calcium copper arsenide CaCuAs (space group I4$_{1}$md) by MACE-MPA-0 (machine-learned potential) => VRH shear modulus G 33.42 GPa, Young's modulus (Voigt–Reuss–Hill average) 85.42 GPa, c$_{11}$ 108.9 GPa, c$_{12}$ 30.29 GPa, c$_{13}$ 41.69 GPa, c$_{33}$ 138.8 GPa
HfWSi$_{2}$C$_{4}$(11$\bar{2}$0) surface (space group P3m1), 6.4 Å thin film by PET-MAD-S 1.6 (machine-learned potential) => E$_{surf}$ 1.95 J/m²